Simulation summary

excess nitrogen atom in a-Ta50N32O18, one simulation cell, energetically preferred site, four Ta atoms at 2.06, 2.11, 2.14 and 2.20 Å, ZPE neglected by RPBE on rescaled r2SCAN geometries (remark: not checked against measurements; a cell of the glass isn't fully settled; a most stable site has a host atom moved to another place, and a lower one may have been missed; a learned potential made the glass) → dissolution energy per atom from gaseous N2 at the most stable site -1.79 eV
excess oxygen atom in a-Ru50Zr50, in one cell, at the most stable site, with nearby atoms Zr 2.18, Zr 2.18, Zr 2.22, Ru 2.23, Zr 2.33, Zr 2.60 Å away, without zero-point energy by PBEsol on rescaled r2SCAN geometries (remark: not checked against measurements; a learned potential made the glass) → E_sol (most stable site, per atom, vs. triplet O2 gas) -4.64 eV